First-principles data

crystal	space group	system	method	calculated bandgap energy [eV]	measured
CdS	P63mc	on the lattice of CdSe	HSE06@PBE	1.76	unstrained CdS (wurtzite, P63mc): band gap 2.45 eV
defect chalcopyrite CdGa2Te4	I-4	-	HSE06@PBE	1.76	-